Calculated properties

HSE06 hybrid DFT predicts that the point defect Ga$_{Zn}$ in a sheet of SnZnSSe (1 out of 9) (remark: doubtful: the run may have ended in a false, metastable or unconverged electronic or spin state) has an electron affinity (EA) of 3.80 eV.

r2SCAN meta-GGA predicts that the (010) surface of Sc$_{2}$Se$_{3}$ (space group Fddd, #70) (8.0 Å thick) has an electron affinity (EA) of 4.31 eV.

r2SCAN meta-GGA gives a (100) slab of BaCdBiF (slab thickness of about 9 Å, surface indexed in the ordered cell) an electron affinity (EA) of 2.24 eV.

TASK gives the (11$\bar{2}$0) surface of Ca$_{3}$N$_{2}$ (space group P$\bar{3}$m1, #164) (9.6 Å thick) an electron affinity (EA) of 0.48 eV.

HSE06 hybrid DFT gives the (010) surface of Na2UO3 (space group C2/m) (5.1 Å film) an electron affinity (EA) of 1.85 eV.

GGA-PBEsol predicts that the (001) surface of BaAg2HfSe4 (space group I222) (12.8 Å film) has an electron affinity (EA) of 3.86 eV.

HISS gives the (11$\bar{2}$0) surface of CaSnTeO$_{6}$ (space group P312, #149) (5.3 Å thick) an electron affinity (EA) of 4.58 eV.

PBEsol+D3 gives the (110) surface of SrAuP (space group P213) (9.3 Å film) an electron affinity (EA) of 1.47 eV.

r2SCAN meta-GGA predicts that the (110) surface of YLuS$_{3}$ (space group Cmcm, #63) (14.3 Å thick) has an electron affinity (EA) of 4.42 eV.

DFT-LDA gives a sheet of Ga4Se3S (space group Cm) (2 layers) (remark: doubtful) an electron affinity (EA) of 4.34 eV.

HISS gives the (11$\bar{2}$0) surface of MgO (space group P6$_{3}$mc, #186) (4.9 Å thick) an electron affinity (EA) of 1.93 eV. Measurements on MgO (Fm-3m) find an electron affinity of 0.85 eV.

r2SCAN meta-GGA gives the (110) surface of Cs$_{2}$NaScH$_{6}$ (space group Fm$\bar{3}$m, #225) (12.5 Å thick) an electron affinity (EA) of 2.10 eV.

GGA-PBEsol predicts that the (11$\bar{2}$0) surface of YZnAsO (space group R$\bar{3}$m, #166) (3.9 Å thick) has an electron affinity (EA) of 3.21 eV.

N12-SX predicts that the (100) surface of Pb$_{4}$SnSSe$_{4}$ (space group I4/m, #87) (19.1 Å thick) has an electron affinity (EA) of 3.23 eV.

HSE06 hybrid DFT predicts that the (110) surface of CdSbSe$_{2}$I (space group C2/m, #12) (7.9 Å thick) has an electron affinity (EA) of 4.02 eV.

HISS+SOC gives a (11$\bar{2}$0) slab of GaAl$_{3}$P$_{3}$As (ca. 10 Å thick, in the ordered crystal's own setting, outermost As sites occupied by N) an electron affinity (EA) of 3.47 eV.

HSEsol predicts that the (11$\bar{2}$0) surface of SrSnS$_{3}$ (space group R$\bar{3}$, #148) (13.6 Å thick) has an electron affinity (EA) of 4.34 eV.

HISS predicts that the (010) surface of La$_{2}$S$_{3}$ (space group C2/m, #12) (12.6 Å thick) has an electron affinity (EA) of 2.37 eV.

HISS predicts that the (001) surface of ScAsSe (space group Pnma) (4.5 Å film) has an electron affinity (EA) of 4.94 eV.

GGA-PBEsol gives the (10-11) surface of LaYO3 (space group R-3) (9.8 Å film) an electron affinity (EA) of 1.15 eV.

HISS predicts that a neutral C vacancy (site 1 of 3) in a sheet of CuB2C8N8 (19-atom cell) (remark: doubtful) has an electron affinity (EA) of 4.47 eV.

TASK predicts that the (001) surface of K$_{2}$NaNbSe$_{4}$ (space group I$\bar{4}$2m, #121) (10.9 Å thick) has an electron affinity (EA) of 3.23 eV.

vdW-DF2 predicts that a 2D slab of Hf$_{2}$PtSe$_{3}$Te$_{3}$ (space group Cm, #8) (1-layer-thick film) (remark: doubtful: the cells may differ in a second way, such as a distortion that only some of them made, so their differences needn't come from the stated change) has an electron affinity (EA) of 4.65 eV.

HSE06 hybrid DFT predicts that the (001) surface of LiCrGe$_{2}$O$_{6}$ (space group C2/c, #15) (5.1 Å thick) has an electron affinity (EA) of 4.18 eV.